First-principles data

compound & system & method & remark & ²H quadrupole coupling constant C_Q [MHz] & electric field gradient asymmetry parameter \\
\hline
a-InGaZnO$_{4}$ at a low density of 5.53 g/cm³ & H atom (neighbours Zn at 1.65 Å (which has 3 O), Zn at 1.72 Å (3 O); nearest O at 2.73 and 2.78 Å) at interstitial H (charge -1; as H on metal; nearest metals Zn at 1.7 Å, Zn at 1.7 Å, Ga at 3.3 Å, Zn at 3.5 Å and In at 3.7 Å) & HSE06 on r2SCAN geometries & such values missed their lab check, which had only other elements; a learned potential made the glass; usually not the lowest form at this charge & 0.059 & 0.46 \\